PdCuS2 [Pmna], temperature: 300 | PBEsol | four-phonon scattering fraction for heat-carrying phonons at 300 K (BTE, PBEsol): 14.4 % | phonon mean free path at 50% cumulative lattice thermal conductivity at 300 K (BTE, PBEsol): 49.0 nm
Ga3Ba3N5 [C2/c], temperature: 300 | PBEsol | four-phonon scattering fraction for heat-carrying phonons at 300 K (BTE, PBEsol): 11.0 % | phonon mean free path at 50% cumulative lattice thermal conductivity at 300 K (BTE, PBEsol): 9.6 nm
CrLaTeO6 [P-31c], temperature: 300 | PBEsol | four-phonon scattering fraction for heat-carrying phonons at 300 K (BTE, PBEsol): 4.2 % | phonon mean free path at 50% cumulative lattice thermal conductivity at 300 K (BTE, PBEsol): 21.6 nm
Ag2ZnGeTe4 [I-4], temperature: 300 | PBEsol | four-phonon scattering fraction for heat-carrying phonons at 300 K (BTE, PBEsol): 23.6 % | phonon mean free path at 50% cumulative lattice thermal conductivity at 300 K (BTE, PBEsol): 89.8 nm
V2TiO4 [Fd-3m], temperature: 300 | PBEsol | four-phonon scattering fraction for heat-carrying phonons at 300 K (BTE, PBEsol): 26.8 % | phonon mean free path at 50% cumulative lattice thermal conductivity at 300 K (BTE, PBEsol): 13.0 nm
CuV2O6 [P-1], temperature: 300 | PBEsol | four-phonon scattering fraction for heat-carrying phonons at 300 K (BTE, PBEsol): 26.8 % | phonon mean free path at 50% cumulative lattice thermal conductivity at 300 K (BTE, PBEsol): 2.7 nm
Cr3ScMg2S8 [R-3m], temperature: 300 | PBEsol | four-phonon scattering fraction for heat-carrying phonons at 300 K (BTE, PBEsol): 7.9 % | phonon mean free path at 50% cumulative lattice thermal conductivity at 300 K (BTE, PBEsol): 128.4 nm
In2Ag2Te3Se [C2], temperature: 300 | PBEsol | four-phonon scattering fraction for heat-carrying phonons at 300 K (BTE, PBEsol): 26.2 % | phonon mean free path at 50% cumulative lattice thermal conductivity at 300 K (BTE, PBEsol): 117.9 nm